PET-MAD-S 1.6 (machine-learned potential) predicts that a (110) slab of fcc iridium (Fm-3m) (d_slab = 8.2 Å) has a γ_surf of 2.92 J m⁻².
DFT-PBEsol gives a neutral Al_{Fe} center in AlFe₃H (Pm-3m) (supercell size: 40 atoms) a near-Fermi-level density of states (DOS, window half-width ≈ 0.4 eV) of 0.802 states/eV per atom, a spin polarization near the Fermi level of -63.52 %, a total spin magnetic moment of the cell of 43.79 μB and a largest local magnetic moment (spin contribution) of 2.126 μB.
DFT-r2SCAN predicts that a (100) slab of CoRuV₂Ge₂ (Pmn2₁) (d_slab = 7.6 Å) has a γ_surf of 1.86 J m⁻².
HSE06@PBE predicts that a (010) slab of HZO (HfZrO₄) (Pmmn) (d_slab = 7.2 Å) has an electron affinity of 1.70 eV.
DFT-PBE predicts that Sr2ZrRuO6 (C2/m) has a mean interatomic distance between strontium and its 8 nearest neighbouring atoms of 2.617 Å.
MACE-MPA-0 (machine-learned potential) predicts that a (11-20) slab of AlGaNP (R3m) (d_slab = 5.3 Å) has a γ_surf of 0.73 J m⁻².
DFT-r2SCAN predicts that a neutral Va_{In} center (site 2 of 2) in AlGa₃In₂As₆ (Cm) (36-atom supercell, referenced to the pure elements) (remark: doubtful) has an energy of formation of 3.30 eV.
PW91 gives a (100) slab of NiCoGeSi (P2₁) (d_slab = 4.5 Å) an E_vac − EF of 4.62 eV.
r²SCAN+rVV10 predicts that the (001) surface of B20 RuGe (P213) (9.7 Å film) (remark: doubtful: it includes the strain energy of another functional's geometry) has a γ_surf of 2.06 J m⁻².
rev-vdW-DF2 predicts that MoSeTe (Cm) has a calculated Eg of 0.62 eV.
DFT (LDA) gives a freestanding sheet of tetragonal lead monoxide (3-layer) a calculated Eg of 1.66 eV. Measurements on bulk PbO (α, P4/nmm) find a band gap of 1.96 eV (direct).
SevenNet-l3i5 (machine-learned potential) gives Al₇P₄As₃ (R3m) an E_f of -0.58 eV atom⁻¹.
PBE0 predicts that a neutral Te_{Se} center in Zn₃Cd₃TeS₂Se₃ (P31m) (supercell size: 36 atoms) has a calculated largest Eg near the Fermi energy of 2.724 eV and a calculated electronic gap between occupied and empty levels of 2.724 eV.
r²SCAN+rVV10 predicts that a freestanding sheet of chromium diiodide (CrI₂) (Cmc2₁) (1L nanosheet) (remark: doubtful: it includes the strain energy of another functional's geometry) has an E_f of -0.79 eV atom⁻¹.
DFT-PBEsol predicts that Ge₃SnSi₂N₈ (Pm) has a CBM effective mass of 0.31 m_e.
DFT-HSE06 gives a (100) slab of zirconium germanate (ZrGeO₄) (I-4m2) (d_slab = 7.6 Å) an electron affinity of 3.31 eV.